With r²SCAN+D3(BJ), we obtain for NaNCO [R-3, No. 148] (remark: doubtful) a CBM effective mass of 2.70 m0.